DFT results

GaAg3Te4 [I-42m] by PBEsol -> K_0 51 GPa